Computed values

AuIn2 (space group Fm-3m) was studied in AM05, where its N(E) within ~0.2 eV of EF equals 0.343 states/eV per atom and its Fermi-surface average of vF equals 11.91 10⁵ m/s.
In₄AuSb₅ (space group I4̄) was studied in HSE, where its formation enthalpy equals -0.09 eV/atom.
Sc3Zn2Ga (space group P-3m1) was studied in MS1, where its N(E) within ~0.2 eV of EF equals 0.707 states/eV per atom.
L21 ScCo₂Sn was studied in r²SCAN, where its crystal density equals 7.928 g/cm3, its mean distance to the closest neighbouring atom equals 2.675 angstrom, its lattice constant a equals 6.179 angstrom and its mean distance d_avg of the 8 nearest atoms from the Sc site equals 2.675 angstrom. As measured, it has a = 6.19 Å (298 K).